Simulation summary

hydroxylated monoclinic HfO2(001), with 7.6 bridging OH per nm², Cl atom (bonded to Cl, and to Hf of the surface; accepting an H bond from O) of intact adsorbed Cl2, coverage 0.95 per nm² | PBEsol ΔSCF on r²SCAN+rVV10 geometries (remark: its lab check passed, but had no case like this; less sure, as electrons probably drifted into a level that the hole pulls down) | Cl 2p3/2 binding energy (referenced to the vacuum level of the adsorbate-free surface, calibrated to one measured line) 205.77 eV
clean Si(111)-(2×2) adatom–rest-atom surface, Cl atom (in Cl3Si; bonded to Si; one of 3 alike) of reacted SiCl4 (split into Cl3Si (on Si) and Cl (on Si)), 0.65 nm⁻² coverage | r²SCAN ΔSCF on r²SCAN+rVV10 geometries (remark: its lab check passed, but had no case like this; the real surface's full reconstruction is left out; other products may be lower) | Cl 2p3/2 binding energy (referenced to the vacuum level of the adsorbate-free surface, calibrated to one measured line) 204.63 eV